Calculated properties

compound	case	theory	remark	²⁹Si a_iso [MHz]	anisotropic part b of the silicon-29 hyperfine interaction (where A∥ = a + 2b) [MHz]
diamond cubic silicon	pair made of substitutional B and a monovacancy (B_Si–V_Si), charge 0, spin 1/2, about Cs symmetry, nucleus: Si with 4 Si at 2.36 Å, 3.81 Å from the atom with the most spin	HSE	the isotropic part lacks core polarization	-26.8	-4.47